DFT results

With HSE, we obtain for a Tc-for-Al substitution (TcAl) in wurtzite AlN (P6₃mc) (charge +1, spin 1/2, about Cs symmetry, nucleus: Al with 4 N at 1.86 to 1.92 Å, 3.14 Å from the atom with the most spin, mean of 2 alike) (remark: the isotropic part lacks core polarization) an isotropic ²⁷Al HFCC of 6.46 MHz and an axial part b of the aluminum-27 hyperfine interaction (A∥ = A_iso + 2b) of 1.15 MHz.
With r2SCAN+rVV10, we obtain for interstitial Mn in monoclinic As2Se3 (P21/c) (remark: a lower state may be missing) a number of unpaired electrons in the +2 charge state of 5, a number of unpaired electrons in the -1 charge state of 2, a number of unpaired electrons in the -2 charge state of 3, a Mn local moment for q = +2 (PAW sphere) of 4.36 μ_B, a Mn local moment for q = -1 (PAW sphere) of 3.15 μ_B and a Mn local moment for q = -2 (PAW sphere) of 3.36 μ_B.
Calculations on WO₂(OH)–OWO₂OH + H₃O⁺(aq) (W–O acid hydrolysis, WO₃ cluster model) (with 4 extra water molecules treated explicitly, 1 mol L⁻¹ etchant, via hydrolysis) with ωB97M-V/SMD//B3LYP-D4 (remark: this method missed its lab check; the vibrations don't confirm a saddle; includes the metal's uptake of water; the metal may hold too few waters; forms with a further bridge, which can be much lower, were left out) yield a relative electronic energy of the W–O cleavage transition state (separated reactants as zero) of -70.0 kJ/mol.
With r²SCAN, we obtain for an additional germanium atom in the amorphous Zr₂Al₂O₇ matrix (net charge 0, mean of per-cell minimum-energy sites) (remark: this method missed its lab check; a learned potential made the glass) a first-neighbour distance of the Ge atom of 1.92 Å.
With DFT-LDA, we obtain for (Ca, Ti)-codoped w-AlN with Ca on 16.7% and Ti on 16.7% of cation sites ((0001) film biaxially strained by -1%, one Al₃₂Ca₈Ti₈N₄₈ SQS, P reversal in 48 f.u., lowest path found, path unconstrained) (remark: not checked against measurements) a ΔEsw (switching barrier) of 60.9 meV per formula unit.
With LAK with a full core hole on r2SCAN geometries, we obtain for an O atom (neighbours Ga at 1.83 Å (which has 4 O), Ga at 1.94 Å (5 O), Zn at 2.25 Å (5 O), In at 2.38 Å (6 O); 2.39 Å from the defect) at an O vacancy (charge +2; the missing O was bonded to 2 Ga and 1 Zn; nearest metals Zn at 1.6 Å, Ga at 2.4 Å, Ga at 2.7 Å, Zn at 3.5 Å and Ga at 3.5 Å) in amorphous indium gallium zinc oxide with an atomic ratio of In:Ga:Zn = 2:3:1 (convolved with a 1 eV broadening function, energies calibrated on the observed peak of ZnO) (remark: not checked against measurements; a learned potential made the glass) an O K-edge absorption intensity at the top of peak 1 of 3 (as a cross section) of 1.03 Mb, a σ_peak (O K-edge, 2nd of 3 peaks) of 0.81 Mb and an O K-edge XANES intensity at the top of peak 3 of 3 (as a cross section) of 0.40 Mb.
With r²SCAN, we obtain for TiAl₃ (I4/mmm) (D022 structure, [001] tensile loading, all other stress components relaxed to zero) (remark: past the first instability in r2SCAN) a stiffness of the softest long-wavelength acoustic mode at a tensile strain of 22.5% of -3.0 GPa.
With non-spin-polarized r2SCAN+rVV10//rev-vdW-DF2 in VASP, we obtain for the reaction Al(CH3CH(CH2)CH3)* → Al* + CH3CH(CH2)CH3* on RuAl(110) (remark: the same calculation in rev-vdW-DF2 missed its lab check; these minima needn't be the lowest) a forward energy barrier measured from the nearest reactant-side minimum along the reaction path of 0.572 eV and a reverse barrier from the local minimum just after the transition state of 0.373 eV.